First-principles data

| formula | space group | method | result |
|---|---|---|---|
| GaSiBr3 | P2/m, No. 10 | r2SCAN+rVV10 | density 3.71 g/cm³; cohesive energy 3.14 eV/atom |
| Rb2ZrF6 | P-3m1 | r2SCAN+U | magnetic moment 0.00 μB per atom |